{"formula": "In3GaSbAs3", "sg": "R3m", "case": "+1% biaxial strain in the (0001) plane, other dimensions held", "xc": "PBE", "nearest-neighbor distance averaged over all atoms [Å]": 2.646, "shortest As–neighbor distance in the first coordination shell [Å]": 2.501, "distance from As to its farthest first-shell neighbor [Å]": 2.705}
{"formula": "NaCl", "sg": "Fm-3m", "case": "on the lattice of NaBr", "xc": "PBEsol", "nearest-neighbor distance averaged over all atoms [Å]": 2.967, "mean distance d_avg of the 6 nearest atoms from the Cl site [Å]": 2.967}
{"formula": "ZrSiC₂", "sg": "No. 186", "case": "using the TiSiC₂ cell parameters", "xc": "PBE", "nearest-neighbor distance averaged over all atoms [Å]": 1.902, "mean distance d_avg of the 4 nearest atoms from the Zr site [Å]": 2.076}
{"formula": "ordered Hf₀.₅Zr₀.₅Si", "sg": "No. 26", "case": "[001]–[010] shear strain: +1.2%", "xc": "PBE", "nearest-neighbor distance averaged over all atoms [Å]": 2.599, "shortest Zr–neighbor distance in the first coordination shell [Å]": 2.722, "distance from Zr to its farthest first-shell neighbor [Å]": 2.930}
{"formula": "Ba₂ZrPbO₆", "sg": "No. 123", "case": "using the Ba₂TiPbO₆ cell parameters", "xc": "PBE", "nearest-neighbor distance averaged over all atoms [Å]": 2.250, "mean distance d_avg of the 6 nearest atoms from the Zr site [Å]": 2.078}
{"formula": "SnSTe", "case": "freestanding sheet, using the WSTe cell parameters", "xc": "PBE", "nearest-neighbor distance averaged over all atoms [Å]": 2.644, "thickness t measured between outermost atomic centres [Å]": 7.565, "mean distance d_avg of the 6 nearest atoms from the Sn site [Å]": 2.982}
{"formula": "Na₃LiAl₄O₈", "sg": "No. 5", "case": "using the LiCu₃Al₄O₈ cell parameters", "xc": "PBEsol", "nearest-neighbor distance averaged over all atoms [Å]": 1.822, "mean distance d_avg of the 2 nearest atoms from the Na site [Å]": 2.114}
{"formula": "Sr2SnTiO6", "sg": "P4/mmm", "case": "on the lattice of Sr2SnZrO6", "xc": "PBE", "nearest-neighbor distance averaged over all atoms [Å]": 2.200, "mean distance d_avg of the 6 nearest atoms from the Ti site [Å]": 2.041}
{"formula": "Ag₂Cu₃InSn₂", "sg": "No. 6", "case": "[001]–[010] shear strain: +4.5%", "xc": "r2SCAN", "nearest-neighbor distance averaged over all atoms [Å]": 2.635, "shortest In–neighbor distance in the first coordination shell [Å]": 2.746, "distance from In to its farthest first-shell neighbor [Å]": 3.003}
{"formula": "Mg3Hg3Zn2Se8", "sg": "Cmm2", "case": "on the lattice of Cd3Hg3Zn2Se8", "xc": "PBEsol", "nearest-neighbor distance averaged over all atoms [Å]": 2.536, "mean distance d_avg of the 4 nearest atoms from the Mg site [Å]": 2.596}
{"formula": "TiPdSi₂", "sg": "No. 11", "case": "(100)-plane biaxial strain: +1.6%, cell clamped out of plane", "xc": "PBE", "nearest-neighbor distance averaged over all atoms [Å]": 2.456, "shortest Ti–neighbor distance in the first coordination shell [Å]": 2.594, "distance from Ti to its farthest first-shell neighbor [Å]": 2.796}
{"formula": "La₂ScTiO₆", "sg": "No. 225", "case": "using the La₂ScAlO₆ cell parameters", "xc": "r2SCAN", "nearest-neighbor distance averaged over all atoms [Å]": 2.093, "mean distance d_avg of the 6 nearest atoms from the Ti site [Å]": 1.915}
{"formula": "HgSbSeS₂", "case": "freestanding sheet, biaxial strain ε∥ = +1.6%", "xc": "PBEsol", "nearest-neighbor distance averaged over all atoms [Å]": 2.415, "thickness t measured between outermost atomic centres [Å]": 5.250, "shortest S–neighbor distance in the first coordination shell [Å]": 2.361, "distance from S to its farthest first-shell neighbor [Å]": 2.718}
{"formula": "SbBN2", "sg": "P-6m2", "case": "on the lattice of AlBN2", "xc": "rev-vdW-DF2", "nearest-neighbor distance averaged over all atoms [Å]": 1.660, "mean distance d_avg of the 3 nearest atoms from the Sb site [Å]": 1.660}
{"formula": "ZrTi₂NbSi₈", "sg": "No. 6", "case": "under uniaxial strain of +2% in the [100] direction, other dimensions fixed", "xc": "r2SCAN", "nearest-neighbor distance averaged over all atoms [Å]": 2.530, "shortest Nb–neighbor distance in the first coordination shell [Å]": 2.671, "distance from Nb to its farthest first-shell neighbor [Å]": 2.939}
{"formula": "Ca₂BiNbO₆", "sg": "No. 38", "case": "using the Pb₂BiNbO₆ cell parameters", "xc": "r2SCAN", "nearest-neighbor distance averaged over all atoms [Å]": 2.040, "mean distance d_avg of the 3 nearest atoms from the Ca site [Å]": 2.302}
{"formula": "Hg₆S₃SeTe₂", "sg": "No. 156", "case": "using the Cd₆S₃SeTe₂ cell parameters", "xc": "LDA", "nearest-neighbor distance averaged over all atoms [Å]": 2.556, "mean distance d_avg of the 4 nearest atoms from the Hg site [Å]": 2.605}
{"formula": "silicon dioxide (SiO₂)", "sg": "No. 9", "case": "[100]–[010] shear strain: +2.4%", "xc": "PBEsol", "nearest-neighbor distance averaged over all atoms [Å]": 1.616, "shortest O–neighbor distance in the first coordination shell [Å]": 1.611, "distance from O to its farthest first-shell neighbor [Å]": 1.623}
{"formula": "CsAuBr₂Cl", "sg": "No. 8", "case": "(100)-plane biaxial strain: +2%, cell clamped out of plane", "xc": "PBEsol", "nearest-neighbor distance averaged over all atoms [Å]": 2.699, "shortest Cs–neighbor distance in the first coordination shell [Å]": 3.834, "distance from Cs to its farthest first-shell neighbor [Å]": 3.969}
{"formula": "Zr₃TeSe₃S₂", "sg": "No. 146", "case": "using the Pt₃TeSe₃S₂ cell parameters", "xc": "PBEsol", "nearest-neighbor distance averaged over all atoms [Å]": 2.550, "mean distance d_avg of the 6 nearest atoms from the Zr site [Å]": 2.598}
{"formula": "MoZrN₂", "sg": "No. 123", "case": "using the HfZrN₂ cell parameters", "xc": "PBE", "nearest-neighbor distance averaged over all atoms [Å]": 2.285, "mean distance d_avg of the 6 nearest atoms from the Mo site [Å]": 2.286}
{"formula": "HMnO₂", "sg": "No. 14", "case": "under uniaxial strain of +3% in the [100] direction, other dimensions fixed", "xc": "LDA", "nearest-neighbor distance averaged over all atoms [Å]": 1.363, "shortest O–neighbor distance in the first coordination shell [Å]": 1.097, "distance from O to its farthest first-shell neighbor [Å]": 1.361}
{"formula": "BaCaTi₂O₆", "sg": "No. 38", "case": "(001)-plane biaxial strain: +2%, cell clamped out of plane", "xc": "PBE", "nearest-neighbor distance averaged over all atoms [Å]": 2.028, "shortest Ba–neighbor distance in the first coordination shell [Å]": 2.761, "distance from Ba to its farthest first-shell neighbor [Å]": 2.995}
{"formula": "SrScSn2Si2", "sg": "Amm2", "case": "-1.5% biaxial strain in the (001) plane, other dimensions held", "xc": "PBEsol", "nearest-neighbor distance averaged over all atoms [Å]": 2.848, "shortest Sn–neighbor distance in the first coordination shell [Å]": 2.811, "distance from Sn to its farthest first-shell neighbor [Å]": 3.561}